DFT results

| formula | case | method | remark | minimum W–W bond length [angstrom] | longest W–W bond length [angstrom] | W–I bond length to the adsorbate [angstrom] |
|---|---|---|---|---|---|---|
| uncovered (110) face of tungsten | surface W atom (bonded to 10 W, and to I of the adsorbate; level with the adsorbate-free surface's top heavy atom; one of 3 alike) beside reacted EtI (split into C2H5 (on W) and I (on W)), areal coverage of 0.88 per square nanometer | r2SCAN+rVV10 | other products may be lower | 2.69 | 3.20 | 2.88 |